Simulation summary

[AM05] Li2PbGeSe4 (I-42m): bulk modulus K = 40 GPa